Computed values

- BaIrAl$_{2}$ [Cmcm]: r2SCAN meta-GGA resistivity at 300 K (a) 23 μΩ cm, resistivity at 300 K (b) 110 μΩ cm, resistivity at 300 K (c) 21 μΩ cm
- Hf6NiSb2 [P-62m]: r2SCAN meta-GGA resistivity at 300 K (a) 200 μΩ cm, resistivity at 300 K (c) 18 μΩ cm
- AuCd-type MoIr: PBEsol+SOC resistivity at 300 K (a) 12 μΩ cm, resistivity at 300 K (b) 11 μΩ cm, resistivity at 300 K (c) 12 μΩ cm
- Ti$_{3}$N [P6$_{3}$22]: r2SCAN meta-GGA resistivity at 300 K (a) 150 μΩ cm, resistivity at 300 K (c) 46 μΩ cm
- Pt$_{5}$PbSi [P4/mmm]: PBEsol+SOC resistivity at 300 K (a) 38 μΩ cm, resistivity at 300 K (c) 25 μΩ cm
- Ti$_{3}$Ir$_{2}$Ga$_{3}$ [P-62m]: r2SCAN meta-GGA resistivity at 300 K (a) 110 μΩ cm, resistivity at 300 K (c) 59 μΩ cm
- SmCo2In [Pmma]: DFT (PBEsol) resistivity at 300 K (a) 160 μΩ cm, resistivity at 300 K (c) 280 μΩ cm
- Ti$_{3}$GeN [Cmcm]: r2SCAN meta-GGA resistivity at 300 K (a) 16 μΩ cm, resistivity at 300 K (b) 69 μΩ cm, resistivity at 300 K (c) 46 μΩ cm
- Hf$_{4}$Al$_{3}$ [P6/mmm]: PBEsol+SOC resistivity at 300 K (a) 34 μΩ cm, resistivity at 300 K (c) 14 μΩ cm
- Sc3Ge7 [Cmmm]: r2SCAN meta-GGA resistivity at 300 K (a) 20 μΩ cm, resistivity at 300 K (b) 57 μΩ cm, resistivity at 300 K (c) 27 μΩ cm
- La$_{3}$Pd$_{4}$Ge$_{4}$ [Immm]: r2SCAN meta-GGA resistivity at 300 K (a) 64 μΩ cm, resistivity at 300 K (b) 79 μΩ cm, resistivity at 300 K (c) 130 μΩ cm
- Y$_{3}$MgRh$_{3}$Zn$_{2}$ [Amm2]: r2SCAN meta-GGA resistivity at 300 K (a) 32 μΩ cm, resistivity at 300 K (b) 40 μΩ cm, resistivity at 300 K (c) 36 μΩ cm
- Zr$_{4}$C$_{2}$SbSe [P-6m2]: PBEsol+SOC resistivity at 300 K (a) 20 μΩ cm, resistivity at 300 K (c) 41 μΩ cm
- ZrSn$_{2}$ [Fddd]: r2SCAN meta-GGA resistivity at 300 K (a) 14 μΩ cm, resistivity at 300 K (b) 17 μΩ cm, resistivity at 300 K (c) 16 μΩ cm
- IrAuSn$_{2}$ [P-3m1]: PBEsol+SOC resistivity at 300 K (a) 11 μΩ cm, resistivity at 300 K (c) 36 μΩ cm
- Mn2Ga2Si [P-3m1]: DFT (PBEsol) resistivity at 300 K (a) 36 μΩ cm, resistivity at 300 K (c) 39 μΩ cm
- CaLaCu$_{4}$ [Immm]: r2SCAN meta-GGA resistivity at 300 K (a) 21 μΩ cm, resistivity at 300 K (b) 25 μΩ cm, resistivity at 300 K (c) 40 μΩ cm
- Zr$_{2}$Fe$_{3}$Si [P6$_{3}$/mmc]: DFT (PBEsol) resistivity at 300 K (a) 45 μΩ cm, resistivity at 300 K (c) 25 μΩ cm
- MoPd$_{4}$ [I4/m]: r2SCAN meta-GGA resistivity at 300 K (a) 25 μΩ cm, resistivity at 300 K (c) 24 μΩ cm
- La$_{3}$Pd$_{2}$CuIn$_{3}$ [P-62m]: r2SCAN meta-GGA resistivity at 300 K (a) 90 μΩ cm, resistivity at 300 K (c) 27 μΩ cm
- CaIr2Si2 [I4/mmm]: r2SCAN meta-GGA resistivity at 300 K (a) 13 μΩ cm, resistivity at 300 K (c) 8.8 μΩ cm
- LaZn$_{5}$ [P6/mmm]: r2SCAN meta-GGA resistivity at 300 K (a) 39 μΩ cm, resistivity at 300 K (c) 22 μΩ cm
- HfGa$_{2}$ [I4$_{1}$/amd]: r2SCAN meta-GGA resistivity at 300 K (a) 20 μΩ cm, resistivity at 300 K (c) 33 μΩ cm
- TaRu$_{3}$ [I4/mmm]: PBEsol+SOC resistivity at 300 K (a) 19 μΩ cm, resistivity at 300 K (c) 28 μΩ cm